Simulation summary

Q: What does r2SCAN meta-GGA give for the (001) surface of HfAu (P4/nmm) (ending in Au over Hf)?
A: The surface energy σ is 1.5 J m⁻².

Task: estimate the r2SCAN meta-GGA result for the (10-10) face of α-magnesium metal (top layer Mg, then Mg).
Answer: electron work function 3.7 eV
Measurements on Mg (hcp, P63/mmc) find a work function of 3.66 eV.

Task: estimate the HSE06 hybrid DFT result for a Nb-on-Ti substitution (Nb$_\text{Ti}$) in monoclinic In$_{2}$Ti$_{2}$O$_{7}$ (C2/m, #12) (remark: further charges may be stable).
Answer: (+/0) CTL above the VBM 4.25 eV and (+/0) CTL below the CBM 0.61 eV

Q: What does r2SCAN meta-GGA give for the (110) surface of AgHg2BS4 (Pmn21) (ending in Ag over S, from the bulk band edges)?
A: The ionization potential is 5.6 eV.

Task: estimate the r²SCAN with HSE06 band edges result for Al on Si's site in Mg2SiO4 (Cmc21) (in the growth that favours it most) (remark: further charges may be stable).
Answer: formation energy with the Fermi level at midgap -1.46 eV

Q: What does r2SCAN meta-GGA give for a neutral Cu monovacancy (V$_\text{Cu}$) in L12 PdCu$_{3}$ (Cu-rich)?
A: The formation energy before geometry optimization is 1.28 eV and the change in total magnetic moment is 0.0 μB.

Q: What does r²SCAN with HSE06 band edges give for a Sn-on-In substitution (Sn$_\text{In}$) in rhombohedral Y$_{2}$ScInS$_{6}$ (R3, #146)?
A: The ZPL position for hole capture by a center of charge 0 is 1.72 eV, the structural relaxation energy after a defect of charge 0 captures a hole is 0.44 eV, the ⟨ħω⟩ (h⁺ capture, initial q = 0) is 33 meV, the lower bound to the Huang-Rhys S factor for hole capture at a centre in charge state 0 is 13.1, the classical activation barrier to radiationless hole capture at a centre of charge 0 is 0.94 eV and the luminescence peak if a centre of charge 0 captures a hole radiatively is 1.28 eV.

Q: What does r²SCAN with HSE06 band edges give for a Ti monovacancy (V$_\text{Ti}$) in tetragonal PdTiO$_{4}$ (I4$_{1}$md, #109)?
A: The ZPL position for hole capture by a center of charge 0 is 1.08 eV, the structural relaxation energy after a defect of charge 0 captures a hole is 0.18 eV, the luminescence peak if a centre of charge 0 captures a hole radiatively is 0.90 eV and the emission bandwidth at 300 K for hole capture by a center of charge 0 is 0.23 eV.

Q: What does r²SCAN with HSE06 band edges give for a Li-on-Sr substitution (Li$_\text{Sr}$) in rhombohedral tristrontium tungstate (R-3, #148)?
A: The ZPL of the conduction-band-to-defect transition (initial charge state 0) is 3.14 eV, the reorganisation energy λ for electron capture by a centre of charge 0 is 1.38 eV, the mean phonon energy E$_{ph}$ for capture of an electron by the 0 charge state is 54 meV, the lower bound on the electron–phonon coupling strength (Huang–Rhys S) for electron capture at defect charge 0 is 25.7, the classical barrier for nonradiative electron capture in the 0 charge state is 0.57 eV and the vertical emission energy for radiative electron capture by the 0 state is 1.76 eV.

Task: estimate the HSE06 hybrid DFT result for a Si monovacancy adjacent to an Al-on-Si substitution (V$_\text{Si}$–Al$_\text{Si}$) in 4H-silicon carbide (remark: Al_Si–v_Si(-1) can rearrange into a lower defect; Al_Si–v_Si can rearrange into a lower defect; v_Si can rearrange into a lower defect).
Answer: binding energy for E$_{F}$ = E$_{v}$ + E$_{g}$/2 (> 0 is attractive) -0.41 eV

Task: estimate the r²SCAN+rVV10 with HSE06 band edges result for Ge vacancy in α-GeTe (R3m) (in the growth that favours it most).
Answer: formation energy with the Fermi level at midgap -0.69 eV

Q: What does r2SCAN meta-GGA give for a substitutionally disordered alloy of Au$_{0.125}$Cu$_{1.875}$O (Pn-3m, #224)?
A: The average Cu–O nearest-neighbor distance is 1.84 angstrom and the average Au–O nearest-neighbor distance is 2.05 angstrom.

Q: What does r²SCAN+rVV10 with HSE06 band edges give for Ti on Al's site in AgAlSiSe4 (I-4) (in the growth that favours it most)?
A: The formation energy with the Fermi level at midgap is 1.11 eV.

Task: estimate the r2SCAN meta-GGA result for the (10-10) face of trigonal AgMgAlF$_{6}$ (P-31c, #163) (top layer Mg (out of MgAl), then 2 F, 2 F, Al (out of MgAl) and 2 F).
Answer: outward shift δz of outer Mg atoms with respect to mid-slab -0.41 angstrom

Q: What does r2SCAN meta-GGA give for interstitial Fe adjacent to a substitutional Ga dopant (Fe$_\text{i}$–Ga$_\text{Si}$) in silicon?
A: The (+/0) CTL above the VBM is 0.03 eV.

Task: estimate the r2SCAN meta-GGA result for the (13-3) face of monoclinic Cu$_{2}$SiSe$_{3}$ (Cc, #9) (top layer Cu$_{2}$SiSe$_{3}$, then Cu$_{2}$SiSe$_{3}$, from the bulk band edges).
Answer: E$_{vac}$ − E$_{CBM}$ 4.5 eV

Task: estimate the r2SCAN meta-GGA result for orthorhombic tungsten semicarbide (Pnnm, #58).
Answer: density of states at the Fermi energy including spin-orbit interaction 0.47 per eV per atom and SOC-corrected cohesive energy 7.58 eV atom⁻¹
In the lab, W2C (hexagonal) shows a cohesive energy of 8.44 eV per atom (atomization energy from thermochemical data at 298 K).

Task: estimate the r²SCAN with HSE06 band edges result for the O self-interstitial (O$_\text{i}$) in fergusonite lutetium niobate (C2/c, #15).
Answer: number of unpaired electrons per defect of charge +2 0.00, number of unpaired electrons per defect of charge +1 1, number of unpaired electrons per defect of charge 0 0.00, number of unpaired electrons per defect of charge -1 1 and number of unpaired electrons per defect of charge -2 0.00

Task: estimate the r²SCAN with HSE06 band edges result for a Te monovacancy (V$_\text{Te}$) in monoclinic Cu$_{2}$In$_{2}$TeS$_{3}$ (C2, #5).
Answer: (2+/0) CTL above the VBM 0.02 eV and (2+/0) CTL below the CBM 1.03 eV

Q: What does HSE06 hybrid DFT give for a Sr-on-Zr substitution adjacent to a Nb-on-Zr substitution (Sr$_\text{Zr}$–Nb$_\text{Zr}$) in m-zirconium dioxide (remark: the host may rearrange around Nb_Zr–Sr_Zr(+1); the host may rearrange around Sr_Zr(0))?
A: The binding energy for (Nb$_\text{Zr}$-Sr$_\text{Zr}$)[+] from Nb$_\text{Zr}$[+] + Sr$_\text{Zr}$[0] (> 0 is attractive) is 0.16 eV.

Task: estimate the HSE06 hybrid DFT result for interstitial H adjacent to interstitial H (H$_\text{i}$–H$_\text{i}$) in sinoite (disilicon dinitride oxide) (remark: the host may rearrange around H_i–H_i(-2)).
Answer: binding energy for (H$_\text{i}$-H$_\text{i}$)[2-] from H$_\text{i}$[-] + H$_\text{i}$[-] (> 0 is attractive) -0.12 eV

Task: estimate the HSE06 hybrid DFT result for La on Hf's site next to Y on Hf's site in HfSiO4 (I41/amd) (remark: a lower state of La_Hf–Y_Hf(+1) may be missing).
Answer: binding energy for (La$_\text{Hf}$-Y$_\text{Hf}$)[+] from La$_\text{Hf}$[+] + Y$_\text{Hf}$[0] (> 0 is attractive) 0.12 eV

Task: estimate the RPA+ on r²SCAN's orbitals result for H hopping between interstitial positions in bixbyite scandia (-1 charge state) (remark: this method missed its lab check).
Answer: migration barrier in all three dimensions 1.59 eV

Q: What does r2SCAN meta-GGA give for the (10-10) face of hexagonal Al$_{5}$C$_{3}$N (P6$_{3}$/mmc, #194) (top layer Al$_{3}$C$_{2}$, then Al$_{4}$C$_{2}$N$_{2}$, from the bulk band edges)?
A: The E$_{vac}$ − E$_{CBM}$ is 3.0 eV.